Computed values

Calculations on the Ta-Co-In compound Ta3Co2In3 in P-62m, No. 189 with MACE-MPA-0 (machine-learned potential) yield a bulk modulus K of 160 GPa.
With DFT (PBEsol), we obtain for rubidium sodium copper oxide (RbNa2CuO2) in I4/mmm, No. 139 a bulk modulus K of 42 GPa.
With DFT (PBEsol), we obtain for the W-Nb compound W5Nb3 in P-4m2, No. 115 a bulk modulus K of 257 GPa.
Calculations on the Mg-V-Ga compound MgV2Ga4 in I4/mmm, No. 139 with DFT (PBEsol) yield a bulk modulus K of 119 GPa.
Calculations on SrSi2 in P-3m1 with PET-OMAD-S (machine-learned potential) yield a bulk modulus K of 55 GPa. When SrSi2 (SrSi2 type, P4332) is measured, the bulk modulus is 50.3 GPa.
Calculations on CaLaZn in I4mm with DFT (PBEsol) yield a bulk modulus K of 32 GPa.
With EAM (force field), we obtain for the Zr-Pd-Au compound ZrPd2Au in I4/mmm, No. 139 a bulk modulus K of 155 GPa.
Calculations on the Sc-Au-Zn-Ga compound Sc2Au4ZnGa in P4/mmm, No. 123 with MACE-MPA-0 (machine-learned potential) yield a bulk modulus K of 97 GPa.
Calculations on AgTlSTe in I2_12_12_1, No. 24 with DFT (PBEsol) yield a bulk modulus K of 46 GPa.
Calculations on the Li-Ta-Ir-Al compound LiTaIrAl in F-43m, No. 216 with DFT (PBEsol) yield a bulk modulus K of 192 GPa.
With PET-OMAD-S (machine-learned potential), we obtain for SrCaMgBiSb in Cmc2_1, No. 36 a bulk modulus K of 34 GPa.
Calculations on the Mg-Zr-Ni compound MgZrNi4 in F-43m, No. 216 with MACE-MPA-0 (machine-learned potential) yield a bulk modulus K of 154 GPa.
With DFT (PBEsol), we obtain for Al2InSe2S2 in Cm, No. 8 a bulk modulus K of 59 GPa.
Calculations on B4N2PAs in P3m1, No. 156 with PET-OMat-S (machine-learned potential) yield a bulk modulus K of 194 GPa.
Calculations on Sc2SSeH2 in P-3m1, No. 164 with MACE-MPA-0+D3(BJ) (machine-learned potential) yield a bulk modulus K of 107 GPa.
With DFT (PBEsol), we obtain for strontium copper germanide (Sr2Cu3Ge) in R-3m, No. 166 a bulk modulus K of 62 GPa.
With PET-OMat-S (machine-learned potential), we obtain for the Co-Ir-Ni compound Co3IrNi in Cm, No. 8 a bulk modulus K of 140 GPa.
Calculations on AlGa3Se6 in P1 with PET-OMAD-S (machine-learned potential) yield a bulk modulus K of 31 GPa.
With PET-OMat-S (machine-learned potential), we obtain for the Nb-Mo-Ru-Cu compound Nb3Mo3RuCu in Pmm2, No. 25 a bulk modulus K of 204 GPa.
With PET-OMAD-S (machine-learned potential), we obtain for tantalum tungsten nitride (Ta2WN3) in Cm, No. 8 a bulk modulus K of 336 GPa.
With PET-OMat-S (machine-learned potential), we obtain for Ta5Fe in P4/mmm a bulk modulus K of 194 GPa.
With r2SCAN meta-GGA, we obtain for the Cd-Co-Sn compound Cd2CoSn in P6_3/mmc, No. 194 a bulk modulus K of 94 GPa.
Calculations on the Sr-Rh-Al compound SrRhAl6 in P4/mmm, No. 123 with PET-MAD-S 1.6 (machine-learned potential) yield a bulk modulus K of 76 GPa.
Calculations on Hf6TeSe3 in Amm2 with rVV10 yield a bulk modulus K of 56 GPa.